First-principles data

ordered SnZn2S0.5Se2.5 (No. 8)
functional: HSE06
average of the 4 shortest interatomic distances from the Sn site: 2.865 Å

SnGaSiN3 (No. 9)
functional: r²SCAN
average of the 4 shortest interatomic distances from the Sn site: 2.450 Å

CdSnHg4Zn2Te8 (Cm)
functional: r²SCAN
average of the 4 shortest interatomic distances from the Sn site: 3.064 Å

Sn7Si5 (No. 6)
functional: r²SCAN
average of the 4 shortest interatomic distances from the Sn site: 2.733 Å

tin disulfide (No. 14)
functional: r²SCAN
average of the 4 shortest interatomic distances from the Sn site: 2.419 Å